PBEsol run on 8H-ZnS (P63mc), -2.4% biaxial strain in the (10-10) plane finished: lowest optical phonon at the zone centre (negative if imaginary) = 31.52 cm⁻¹
HSE06 run on cubic BeTe (F-43m, #216), -2.25% strain applied along the [110] axis finished: lowest optical phonon at the zone centre (negative if imaginary) = 476.2 cm⁻¹
r2SCAN run on La2SnTe (R-3m) finished: lowest optical phonon at the zone centre (negative if imaginary) = 90.51 cm⁻¹
r2SCAN run on CdZn4S5 (R3m), on the lattice of CdZn4Se5 finished: lowest optical phonon at the zone centre (negative if imaginary) = 41.92 cm⁻¹
r2SCAN run on WC-type TaC finished: lowest optical phonon at the zone centre (negative if imaginary) = 484.5 cm⁻¹
PBEsol run on rhombohedral VRuCoSi3 (R3m, #160), at 6 GPa finished: lowest optical phonon at the zone centre (negative if imaginary) = 156.4 cm⁻¹
PET-MAD-S 1.6 (machine-learned potential) run on orthorhombic ScNbO4 (Cmc21, #36), (001) plane strained biaxially by +2.4% finished: lowest optical phonon at the zone centre (negative if imaginary) = -57.23 cm⁻¹
HSE06 run on CdZn2Se3 (P3m1), at 4.5 GPa finished: lowest optical phonon at the zone centre (negative if imaginary) = 33.07 cm⁻¹
PBEsol run on triclinic CuAgHgSiSeTe3 (P1, #1) finished: lowest optical phonon at the zone centre (negative if imaginary) = 24.10 cm⁻¹
PBEsol run on trigonal Sc2O2S (P-3m1, #164) finished: lowest optical phonon at the zone centre (negative if imaginary) = 194.3 cm⁻¹
HSE06 run on trigonal SrCa2F6 (P-31m, #162) finished: lowest optical phonon at the zone centre (negative if imaginary) = 86.38 cm⁻¹
PBEsol run on Sc2SiGe (Amm2), +1.12% shear strain between [010] and [001] finished: lowest optical phonon at the zone centre (negative if imaginary) = 149.6 cm⁻¹